[PBEsol] PtPdTe4 [C2/m], (010) surface, 8.1 Å film: mean nearest-neighbour distance = 2.618 Å, vertical distance between the film's topmost and bottommost nuclei = 6.133 Å, shortest interatomic distance d_min = 2.574 Å
[r2SCAN] SnGe2SeTe2 [P3m1], (11-20) surface, 4.2 Å film: mean nearest-neighbour distance = 2.703 Å, vertical distance between the film's topmost and bottommost nuclei = 1.985 Å, shortest interatomic distance d_min = 2.603 Å
[PBE] rutile hafnium oxide (001), film thickness 8.1 Å: mean nearest-neighbour distance = 2.003 Å, vertical distance between the film's topmost and bottommost nuclei = 6.400 Å, shortest interatomic distance d_min = 1.948 Å
[r2SCAN] Rb2SiF6 [Fm-3m], (110) surface, 9.1 Å film: mean nearest-neighbour distance = 1.968 Å, vertical distance between the film's topmost and bottommost nuclei = 8.207 Å, shortest interatomic distance d_min = 1.680 Å
[PBE] SnFeMn₂ (100) [Ama2], film thickness 8.6 Å: mean nearest-neighbour distance = 2.582 Å, vertical distance between the film's topmost and bottommost nuclei = 7.269 Å, shortest interatomic distance d_min = 2.455 Å
[PBE] Ta2O5 [Pmmn], (010) surface, 19.7 Å film: mean nearest-neighbour distance = 1.933 Å, vertical distance between the film's topmost and bottommost nuclei = 17.65 Å, shortest interatomic distance d_min = 1.893 Å
[PBE] calcium metatantalate (100) [P4₂/mnm], film thickness 4.9 Å: mean nearest-neighbour distance = 1.923 Å, vertical distance between the film's topmost and bottommost nuclei = 4.768 Å, shortest interatomic distance d_min = 1.822 Å
[PBEsol] iron monoboride (110) [I4₁/amd], film thickness 5.1 Å: mean nearest-neighbour distance = 1.918 Å, vertical distance between the film's topmost and bottommost nuclei = 4.072 Å, shortest interatomic distance d_min = 1.766 Å
[PBE] zinc-blende InP [F-43m], (110) surface, 16.9 Å film: mean nearest-neighbour distance = 2.559 Å, vertical distance between the film's topmost and bottommost nuclei = 15.20 Å, shortest interatomic distance d_min = 2.536 Å
[PBE] NiFe₂CrTi₄ (112̄0) [R3m], film thickness 8.5 Å (remark: doubtful): mean nearest-neighbour distance = 2.476 Å, vertical distance between the film's topmost and bottommost nuclei = 6.378 Å, shortest interatomic distance d_min = 2.361 Å
[r2SCAN] ordered In₀.₄Ga₀.₆P₀.₂As₀.₈ (112̄0) [R3m], film thickness 8.2 Å: mean nearest-neighbour distance = 2.446 Å, vertical distance between the film's topmost and bottommost nuclei = 7.108 Å, shortest interatomic distance d_min = 2.319 Å
[r²SCAN+rVV10] germanium monoxide [P4/nmm], two-dimensional structure, 3-layer stack: mean nearest-neighbour distance = 2.056 Å, z_max − z_min of the atomic positions = 10.76 Å, average interlayer spacing = 4.334 Å